First-principles data

| Formula | Functional | Remark | Schottky barrier to the conduction band [eV] | Schottky barrier to the valence band [eV] |
|---|---|---|---|---|
| Pnma Ni3B(011) on F-43m ZnS(110) | r2SCAN+rVV10 with HSE06 band edges | this method failed a lab check: a barrier's change between two metals on one substrate | 1.55 | 1.86 |